Computed values

Si in Fd-3m, cubic, germanium at a substitutional silicon site at the extrinsic stacking fault on the (111) plane, q = 0 by HSE06 on r2SCAN geometries (VASP) (remark: not checked against measurements) → E_seg at the site nearest the fault plane, negative for binding 0.006 eV, E_seg at the most stable site near the fault, negative for binding -0.014 eV
InAs in F-43m, cubic, Cu interstitial at the (111) ISF, q = +1 by PBEsol on rescaled r2SCAN geometries (VASP) (remark: not checked against measurements; uncertain by about 0.005 eV from the potential step across the fault) → minimum segregation energy over sites in the planar fault, for the side of the polar fault on which the defect has the lower energy, negative if bound to the fault -0.015 eV
InN in P63mc, hexagonal, Cu_i at the (10-10) IDB*, q = +1 by r2SCAN (remark: not checked against measurements) → segregation energy for the most stable site in the planar fault, with negative values meaning binding -0.725 eV
W in Im-3m, cubic, Ni replacing W at the peak of the γ-surface path for a 1/2[11-1] displacement on (112) by PBEsol on r2SCAN geometries (remark: not checked against measurements) → E_seg at the site nearest the fault plane, negative for binding -1.135 eV
InP in F-43m, cubic, S substituting for P at the (110) antiphase boundary, after a lateral shift from the ideal structure, charge state +1 by PBEsol on r2SCAN geometries (remark: not checked against measurements) → E_seg at the site nearest the fault plane, negative for binding 0.561 eV, E_seg at the most stable site near the fault, negative for binding -0.056 eV
Cu in Fm-3m, cubic, vacant Cu site at an extrinsic-type stacking fault on the (111) plane by PBEsol on r2SCAN geometries (remark: not checked against measurements) → E_seg at the site nearest the fault plane, negative for binding 0.002 eV
Al3Sc in Pm-3m, Ti on Sc's site at the superlattice intrinsic stacking fault on (111), with a shift of 1/3[-1-12] by RPBE on r2SCAN geometries (remark: not checked against measurements; the reference site may not be converged) → E_seg at the site nearest the fault plane, negative for binding 0.039 eV, E_seg at the most stable site near the fault, negative for binding -0.008 eV
AlP in F-43m, Sn on Al's site at the intrinsic stacking fault on (111), charge +1 by r2SCAN (VASP) (remark: not checked against measurements; uncertain by about 0.005 eV from the potential step across the fault) → dopant segregation energy at the site closest to the fault plane, taken from the side of the polar fault with the lower dopant energy, negative values meaning segregation is favored 0.035 eV, minimum segregation energy over sites near the planar fault, for the side of the polar fault on which the defect has the lower energy, negative if bound to the fault 0.019 eV
AlN in P63mc, hexagonal, titanium on the aluminum site at the (10-10) inversion domain boundary (IDB*), q = +1 by PBEsol on r2SCAN geometries (remark: not checked against measurements) → E_seg at the site nearest the fault plane, negative for binding -0.041 eV, E_seg at the most stable site near the fault, negative for binding -0.073 eV
SiC in P63mc, hexagonal, thallium occupying the silicon site at a single Shockley fault with (3,1) stacking on the (0001) plane, 4H polytype, Zhdanov symbol read towards the Si-terminated face, charge state q = -1 by r2SCAN (VASP) (remark: not checked against measurements; uncertain by about 0.005 eV from the potential step across the fault) → segregation energy (on the site nearest the fault plane, negative if bound, from the bulk's hexagonal site, from the side of the polar fault on which the guest's energy is lower) 0.021 eV, segregation energy (on the lowest site near the fault, negative if bound, from the bulk's hexagonal site, from the side of the polar fault on which the guest's energy is lower) -0.070 eV
TaSi2 in P6222, W on Ta's site at the stacking fault on (0001), with a shift of 1/6[2-1-10] by PBEsol on r2SCAN geometries (remark: not checked against measurements) → E_seg at the site nearest the fault plane, negative for binding -0.001 eV, E_seg at the most stable site near the fault, negative for binding -0.076 eV
BAs in F-43m, cubic, P substituting for As at the (111) coherent twin boundary, rotation-type twin, total supercell charge 0 by PBEsol on rescaled r2SCAN geometries (VASP) (remark: not checked against measurements) → E_seg at the site nearest the fault plane, negative for binding 0.035 eV, E_seg at the most stable site near the fault, negative for binding -0.001 eV